DFT results

We ran PET-OMat-S (machine-learned potential) on Fe2Co2BC (Pm) (-3% uniaxial strain along [100]) and found that its energy relative to the unstrained structure is 4.084 meV atom⁻¹ and its axial stress under uniaxial loading (tensile positive) is -4.546 GPa.

We ran PET-OMat-S (machine-learned potential) on Al2B2N3P (P3m1) (remark: doubtful: it includes the strain energy of another functional's geometry) and found that its ΔHf is -0.3 eV per atom.

We ran PBEsol on W2MoSi6 (C222) (+1% biaxial strain in the (001) plane, other dimensions held) and found that its ⟨dNN⟩ is 2.562 Å, its minimum first-shell distance around W is 2.577 Å and its maximum first-shell bond length around tungsten is 2.687 Å.

We ran MACE-MPA-0 (machine-learned potential) on ZrVSi2 (Pmmm) and found that its ΔHf is -0.4 eV per atom.

When wurtzite HgSe (on the lattice of CdSe) is calculated with PBE+D3(BJ), the bulk modulus K is 57 GPa. Experimentally, unstrained HgSe (F-43m) has a bulk modulus of 53.8 GPa.

We ran mBJ on Fe2Se3O9 (P63/m) (+3% uniaxial strain along [0001]) (remark: not the ground state) and found that its maximum local spin moment is 4.158 μ_B.

We ran PBEsol on TiRuO3 (R3c) (at 2.5 GPa) and found that its mean atomic volume is 10 Å3/atom.

When HgZn5S4Se2 (Cm) is calculated with PBEsol (remark: doubtful: it includes the strain energy of another functional's geometry), the ΔHf is -0.6 eV per atom.

When BiVC2 (P3m1) is calculated with rev-vdW-DF2 (remark: doubtful: it includes the strain energy of another functional's geometry), the ΔHf is 0.9 eV per atom.

When B2 ZnAu is calculated with PBE, the density of states within about 0.2 eV of the Fermi energy is 0.238 states/eV per atom.

When TaHfC2 (P-6m2) is calculated with PBE, the density is 13.44 g/cm^3, the ⟨dNN⟩ is 2.263 Å, the lattice parameter a is 3.202 Å, the lattice parameter c is 5.336 Å and the ⟨dNN⟩ (Hf site, 6-fold coordination) is 2.314 Å. When Ta0.5Hf0.5C (alloy, rock salt, Fm-3m) is measured, the density is 13.6 g/cm³ (X-ray diffraction).

We ran Stillinger-Weber (force field) on CdHgSSe (P3m1) (+1.6% uniaxial strain along [0001], other dimensions held) and found that its minimum optical phonon frequency ω_min at the Γ point (imaginary modes negative) is 64.34 1/cm.

When γ-Fe2SiO4 (Fd-3m) (+3% biaxial strain in the (001) plane) is calculated with PBE, the density of states within about 0.4 eV of the Fermi energy is 0.449 states/eV per atom, the electron spin polarization in an energy window around EF is -99.86 %, the maximum local spin moment is 3.587 μ_B and the avg. in-plane stress (+ = tension) is 7.348 GPa. In experiments on unstrained Fe2SiO4 (fayalite, Pnma), the ordered moment is 3.88 μB (for Fe, 10 K, M1 site, canted, neutron diffraction).

When BaSnO3 (Pm-3m) (on the lattice of SrSnO3) is calculated with PBE (remark: without LO-TO splitting), the highest phonon wavenumber at q = 0 (without LO–TO splitting) is 624 1/cm. In experiments on BaSnO3 (cubic perovskite, Pm-3m), the highest zone-centre phonon is 723 cm⁻¹ (single crystal, LO3 mode, flux-grown, far-IR spectroscopy).

We ran HSE06 on TiSi3O8 (P-4m2) (P-4m2 order) and found that its theoretical bandgap is 6.0 eV.

When Hg2PCl (P3m1) is calculated with PBE+D3 (remark: doubtful), the Fermi velocity averaged over the Fermi surface is 3.759 10⁵ m/s.

When h-MgO (P63/mmc) is calculated with TPSS, the modulus of rigidity (Hill average) is 61.41 GPa, the E_Hill is 159.2 GPa and the energy relative to the rock-salt phase is 74.56 meV atom⁻¹. As measured, MgO (Fm-3m) has a shear modulus of 130.8 GPa. As measured, MgO (rock-salt, Fm-3m) has a Young's modulus of 300 GPa.

We ran rev-vdW-DF2 on Pt4SSeTe6 (P3m1) and found that its density is 9.421 g/cm^3, its ⟨dNN⟩ is 2.680 Å, its lattice parameter a is 3.791 Å, its lattice parameter c is 23.46 Å and its ⟨dNN⟩ (Pt site, 6-fold coordination) is 2.686 Å.

We ran PBE on PbSc2SnO6 (R32) and found that its theoretical bandgap is 1.0 eV.

When PdNiGe2 (Pmn21) (-2.4% biaxial strain in the (010) plane) is calculated with PBE, the mean atomic volume is 15 Å3/atom.

We ran PBE on Nb3WO8 (P2/m) (+1% biaxial strain in the (001) plane) and found that its density of states within about 0.4 eV of the Fermi energy is 0.471 states/eV per atom, its energy relative to the unstrained structure is 2.028 meV atom⁻¹ and its avg. in-plane stress (+ = tension) is 2.646 GPa.

We ran PBE on α-quartz SiO2 (P3221) and found that its ΔE (vs. P3121 phase) is 0.00 meV atom⁻¹.

When Sn2GeSi7 (Cm) (+2% biaxial strain in the (010) plane, other dimensions held) is calculated with PBE, the energy relative to the unstrained structure is 9.821 meV atom⁻¹ and the avg. in-plane stress (+ = tension) is 3.276 GPa.

When Ga2AlAs3 (P3m1) (+2% uniaxial strain along [11-20]) is calculated with PBEsol, the lattice parameter a is 4.024 Å, the lattice parameter c is 9.812 Å, the density is 4.660 g/cm^3, the ⟨dNN⟩ is 2.462 Å, the minimum first-shell distance around Ga is 2.462 Å and the maximum first-shell bond length around gallium is 2.482 Å.